Ta6O in No. 12, under 10 GPa | r2SCAN (remark: without LO-TO splitting) | top optical phonon: 685 cm⁻¹